Computed values

Calculations on the gas-phase dipolar dissociation e⁻ + Ru(C2H4)(CO)2 → Ru(CO)2⁻ + C2H4⁺ + e⁻ with PBE0-D3(BJ)//ωB97X-D3(BJ) (remark: not checked against measurements) yield a thermodynamic threshold (T = 0 K) of 10.50 eV.
With B2GP-PLYP-D3(BJ)//ωB97X-D3(BJ), we obtain for the gas-phase ion-pair formation e⁻ + Ir(OMe)3 → Ir(OMe)2⁻ + OCH3⁺ (rearranged) + e⁻ (remark: not checked against measurements) a thermodynamic threshold (T = 0 K) of 8.38 eV.
With B2GP-PLYP-D3(BJ)//ωB97X-D3(BJ), we obtain for the gas-phase dissociative ionization e⁻ + SiMe2I → SiMeI + CH3⁺ + 2 e⁻ (remark: not checked against measurements) a thermodynamic threshold (T = 0 K) of 12.19 eV.
With PBE0-D3(BJ)//ωB97X-D3(BJ), we obtain for the gas-phase dissociative electron attachment e⁻ + ZnCl(NEtMe) → ZnCl + NEtMe⁻ (remark: not checked against measurements) a thermodynamic threshold (T = 0 K) of 2.24 eV.
With B2GP-PLYP-D3(BJ)//ωB97X-D3(BJ), we obtain for dissociative electron attachment to gas-phase BH(NH2)2 yielding B(NH2)2⁻ + H (remark: not checked against measurements) a thermodynamic threshold (T = 0 K) of 4.52 eV.
With B2GP-PLYP-D3(BJ)//ωB97X-D3(BJ), we obtain for the gas-phase reaction e + NiCl2(AsH3) → AsH3⁺ + NiCl2 + 2e (remark: not checked against measurements) a thermodynamic threshold (T = 0 K) of 10.35 eV.
Calculations on the gas-phase dissociative electron attachment e⁻ + BCl2(O2CH) → BCl(O2CH) + Cl⁻ with PBE0-D3(BJ)//ωB97X-D3(BJ) (remark: not checked against measurements) yield a thermodynamic threshold (T = 0 K) of 0.75 eV.
Calculations on the gas-phase ion-pair formation e⁻ + InCl2(OH) → InCl2⁺ + OH⁻ + e⁻ with B2GP-PLYP-D3(BJ)//ωB97X-D3(BJ) (remark: not checked against measurements) yield a thermodynamic threshold (T = 0 K) of 9.83 eV.
Calculations on the gas-phase ion-pair formation e⁻ + OF → O⁺ + F⁻ + e⁻ with r2SCAN-D4//ωB97X-D3(BJ) (remark: not checked against measurements) yield a thermodynamic threshold (T = 0 K) of 12.85 eV.
Calculations on the gas-phase dissociative electron attachment e⁻ + MgH(OEt) → MgH + OEt⁻ with r2SCAN-D4//ωB97X-D3(BJ) (remark: not checked against measurements) yield a thermodynamic threshold (T = 0 K) of 2.36 eV.
With r2SCAN-D4//ωB97X-D3(BJ), we obtain for the gas-phase dissociative ionization e⁻ + ZnBr → Zn + Br⁺ + 2 e⁻ (remark: not checked against measurements) a thermodynamic threshold (T = 0 K) of 13.70 eV.
Calculations on the gas-phase ion-pair formation e⁻ + SiMe2(OiPr) → SiMe2⁻ + OiPr⁺ (rearranged) + e⁻ with ωB97M-V//ωB97X-D3(BJ) (remark: not checked against measurements) yield a thermodynamic threshold (T = 0 K) of 8.92 eV.
With ωB97M-V//ωB97X-D3(BJ), we obtain for the In(SH)⁻ + SH channel of dissociative attachment to In(SH)2 in the gas phase (remark: not checked against measurements) a thermodynamic threshold (T = 0 K) of 0.96 eV.
With B2GP-PLYP-D3(BJ)//ωB97X-D3(BJ), we obtain for the gas-phase dissociative ionization e⁻ + Si(iBu)Cl2 → SiCl2 + iBu⁺ (rearranged) + 2 e⁻ (remark: not checked against measurements) a thermodynamic threshold (T = 0 K) of 8.44 eV.
Calculations on dissociative electron attachment to gas-phase CH2FCN yielding CHFCN⁻ + H (parent molecule: fluoroacetonitrile) with CCSD(T)//ωB97X-D3(BJ) (remark: not checked against measurements) yield a thermodynamic threshold (T = 0 K) of 2.39 eV.
With B2GP-PLYP-D3(BJ)//ωB97X-D3(BJ), we obtain for the gas-phase dissociative electron attachment e⁻ + WO2H(OiPr) → WO2(OiPr)⁻ + H (remark: not checked against measurements) a thermodynamic threshold (T = 0 K) of 1.50 eV.